Simulation summary

formula	space group	case	method	remark	result	experimental value
Bi2SbAsSe3Te3	-	nanosheet	DFT (PBEsol)	doubtful	hole effective mass (harmonic mean over directions) 0.487 m_0	-
AgCu3Mn2F12	Cmmm	-	PBE+U	-	largest single-site spin moment (m_max) 4.510 Bohr magnetons	-
Mo3Ta	P2/m, #10	-	DFT (PBEsol)	-	volume 16 Å3/atom	-
ordered Ta0.5Nb0.5N	P-6m2, #187	under biaxial strain of +2.4% in the (10-10) plane	WC	-	theoretical energy band gap 0.0 eV	-
ordered Hf0.25Ti0.75Si2	C222, #21	under biaxial strain of -2.4% in the (001) plane	DFT (PBE)	-	unit-cell edge length a 4.755 Å; cell parameter along the b axis 8.456 Å; unit-cell edge length c 8.422 Å; volumetric mass density 5.363 g/cm^3; mean nearest-neighbour distance 2.513 Å; shortest Si–neighbor distance in the first coordination shell 2.502 Å	-
ordered Sn0.25Si0.75C	P3m1, #156	-	DFT (PBEsol)	-	theoretical direct band gap 2.499 eV	-
PdCa2O3	Immm, #71	-	DFT (PBE)	-	volumetric mass density 4.794 g/cm^3; mean nearest-neighbour distance 2.100 Å; unit-cell edge length a 3.335 Å; cell parameter along the b axis 3.953 Å; unit-cell edge length c 12.32 Å; Ca-site bond length averaged over the 7 nearest neighbours 2.518 Å	-
double perovskite tricalcium tungstate	-	under biaxial strain of +0.8% in the (001) plane	DFT (PBE)	-	maximum distance from O to its first-shell neighbors 1.960 Å; out-of-plane strain normal to (001) -0.577 %	-
Li5MoNAs2	P4/mmm	-	DFT (PBEsol)	-	second-order elastic constant C33 293.6 GPa; second-order elastic constant C44 57.62 GPa; Poisson's ratio (Hill) 0.223; longitudinal wave speed cL in a polycrystal 6.032 km s⁻¹; polycrystalline transverse sound velocity 3.602 km s⁻¹; Debye temperature derived from elastic moduli 502.5 K	-
wurtzite gallium arsenide	-	-	PET-OMAD-S (machine-learned potential)	-	second-order elastic constant C44 30.46 GPa; Poisson's ratio (Hill) 0.262; Vickers hardness HV from an empirical formula 5.546 GPa; longitudinal wave speed cL in a polycrystal 4.643 km s⁻¹; polycrystalline transverse sound velocity 2.636 km s⁻¹; Debye temperature derived from elastic moduli 308.1 K	GaAs (F-43m): Poisson's ratio = 0.24, longitudinal speed of sound = 5.24 km/s, transverse speed of sound = 3.35 km/s (single crystal, 300 K, piezoelectrically active shear mode), Debye temperature = 363 K (single crystal, 300 K, calorimetric); GaAs (phase not stated): Knoop hardness = 750 kgf/mm² (single crystal, 25 g indentation load)
alpha-cristobalite silica	P4_12_12, #92	uniaxial strain ∥ [001]: -2%	non-SCC DFTB (tight binding)	-	strain energy Es 0.617 meV per atom; stress along the uniaxial loading direction (positive for tension) -0.730 GPa	-
Bi2PbHfO6	R-3	at 3 GPa	DFT (PBEsol)	-	volume 16 Å3/atom	-